Computed values

| formula | space group | case | functional | remark | magnetic moment [μB/atom] |
|---|---|---|---|---|---|
| Co$_6$PtRh | P$\bar{6}$m2, hexagonal | - | PBEsol+SOC | - | 1.40 |
| BaCrO$_6$SnSr | F$\bar{4}$3m, cubic | - | LDA+U | - | 0.20 |
| Ca$_3$MnN$_3$ | Cmcm, orthorhombic | - | AM05 | not the ground state; doubtful: the smearing may have much effect on the result | 0.26 |
| Pt$_2$S$_6$V | P$\bar{3}$m1, trigonal | at 2 GPa | LDA | - | 0.13 |